Compound, System, Theory, Remark, Bader charge of Pt (ground state) [e], "Bader charge of Pt (with the core hole, counting its charge) [e]", Range of the initial-state Pt 4f7/2 shifts over the like atoms (highest less lowest) [eV]
Pt(111) (clean surface), "surface Pt atom (bonded to 2 H and 9 Pt; 0.1 Å above the adsorbate-free surface's top heavy atom; one of 2 alike) beside reacted Si2H6 (split into 2 × SiH (on Pt) and 4 × H (on Pt)), coverage 0.94 per nm²", r2SCAN on r2SCAN+rVV10 geometries, other products may be lower, -0.01, 0.06, 0.15